First-principles data

With rev-vdW-DF2 with spin-orbit coupling, we obtain for the ML GaS/ML Ga<sub>2</sub>Te<sub>3</sub> vdW heterostructure (Ga<sub>2</sub>Te<sub>3</sub> in the polar α-In<sub>2</sub>Se<sub>3</sub> phase) (2×2 on √3×√3 R30°, polar layer lattice-matched by strain and polarized toward GaS, contact on its tetrahedral side) (remark: not checked against measurements) a conduction band offset (GaS's edge minus the polar layer's) of 0.462 eV and a conduction band edge of GaS relative to the vacuum below the polar layer of -4.632 eV.